DFT results

PBEsol on HSE06 geometries run on monoclinic ZrO2 in P21/c, La on Zr's site next to Y on Zr's site, charge -1, spin 1/2, about C1 symmetry, nucleus: Y with 7 O at 2.16 to 2.48 Å, part of the defect, 2.17 Å from the atom with the most spin (remark: this charge is never the stable one; the isotropic part lacks core polarization) finished: ⁸⁹Y Fermi contact coupling a_iso = 5.22 MHz, anisotropic ⁸⁹Y hyperfine parameter b (A∥ = a + 2b) = -0.56 MHz
harmonic transition-state theory on rev-vdW-DF2 run on elementary step Ir(acac)3* → Ir(CH₃C(O)CC(CH₃)O)(acac)2* + H* on Ir(111) with 3.1 C₂H₅ nm⁻² preadsorbed, 1.61 nm² cell, acac: acetylacetonate (remark: this method missed its lab check on clean surfaces' barriers; the barrier may be too high, as the path starts above the reactants' lowest state; any barrier to entering the layer is left out; may be too fast, as any rise to the separated fragments isn't counted) finished: log10 of the probability of reaction per impinging gas molecule at 300 °C, provided the layer does not block it = -3.9